SevenNet-l3i5 (machine-learned potential) predicts that cubic SnNi<sub>4</sub>SiO<sub>8</sub> in #216 (pressure: 4 GPa) (remark: without LO-TO splitting) has a top zone-centre optical mode of 793 cm^-1.
N12 predicts that hexagonal Ag<sub>2</sub>Rb<sub>2</sub>SeTe in #187 (remark: without LO-TO splitting) has a top zone-centre optical mode of 153 cm^-1.
DFT (PBEsol) gives tetragonal ordered Zr<sub>0.5</sub>Hf<sub>0.5</sub>Ir<sub>3</sub> in #123 (remark: without LO-TO splitting) a top zone-centre optical mode of 221 cm^-1.
rigid-ion Morse (force field) predicts that Sr2ZnO3 in Immm (remark: without LO-TO splitting) has a top zone-centre optical mode of 492 cm^-1.
DFT (PBEsol) predicts that rhombohedral GaIn<sub>4</sub>P<sub>2</sub>Sb<sub>3</sub> in #160 (+1% isotropic strain within the (0001) plane) (remark: without LO-TO splitting) has a top zone-centre optical mode of 328 cm^-1.
DFT (PBEsol) predicts that In4Ga3Sb2As5 in R3m (remark: without LO-TO splitting) has a top zone-centre optical mode of 249 cm^-1.
HISS gives Zn2ZrO4 in Imma (remark: without LO-TO splitting) a top zone-centre optical mode of 701 cm^-1.
DFT (PBEsol) gives tetragonal AlScLi<sub>2</sub>O<sub>4</sub> in #121 (remark: without LO-TO splitting) a top zone-centre optical mode of 676 cm^-1.
DFT (r2SCAN) predicts that LaBiO2S in I4mm (remark: without LO-TO splitting) has a top zone-centre optical mode of 454 cm^-1.
DFT (PBEsol) predicts that In2GaSb3 in Cmc21 (remark: without LO-TO splitting) has a top zone-centre optical mode of 206 cm^-1.
MACE-MPA-0 (machine-learned potential) gives orthorhombic ordered ScGa<sub>0.5</sub>Al<sub>1.5</sub> in #25 (remark: without LO-TO splitting) a top zone-centre optical mode of 381 cm^-1.
DFT (PBEsol) gives rhombohedral NiGeSb in #166 (remark: without LO-TO splitting) a top zone-centre optical mode of 242 cm^-1.
hybrid DFT (HSE06) predicts that ScPd2Zn3 in P6/mmm (remark: without LO-TO splitting) has a top zone-centre optical mode of 284 cm^-1.
rVV10 predicts that monoclinic NaBO<sub>2</sub> in #15 (remark: without LO-TO splitting) has a top zone-centre optical mode of 1195 cm^-1.
PET-MAD-S 1.6+D3(BJ) (machine-learned potential) gives monoclinic Be<sub>2</sub>F<sub>3</sub>I in #8 (remark: without LO-TO splitting) a top zone-centre optical mode of 1026 cm^-1.
DFT (PBEsol) gives NiAs-type SnIr (pressure: 6 GPa) (remark: without LO-TO splitting) a top zone-centre optical mode of 190 cm^-1.